We ran rev-vdW-DF2 on a 2D sheet of S4Se2Sn3 (space group P-1) (number of layers: 1) (remark: doubtful) and found that its average electron effective mass is 0.37 m0.